Calculated properties

When TiSb2O6F2 in P-3m1 is calculated with DD-RSH-CAM, the calculated lowest direct bandgap is 4.620 eV.

When Cs2UO4 in Cmmm is calculated with MS-PBEl, the calculated lowest direct bandgap is 2.220 eV.

We ran SCAN+rVV10 on monoclinic C18H10Cl2N2O4 in P21/c, No. 14 and found that its calculated lowest direct bandgap is 0.340 eV.

We ran DD-RSH-CAM on trigonal Ca6SO2F6 in P-31m, No. 162 and found that its calculated lowest direct bandgap is 7.862 eV.